Task: estimate the rev-vdW-DF2 result for Si adatom on Rh(100).
Answer: nearest surface Rh distance from adsorbate Si 2.34 angstrom